Simulation summary

With DFT (r2SCAN), we obtain for Co1 Ir1 Nb1 in P63/mmc a bulk modulus of 284 GPa.

With rSCAN, we obtain for YScIn6 in P4/mmm a density of states within about 0.2 eV of the Fermi level of 0.431 states/eV per atom.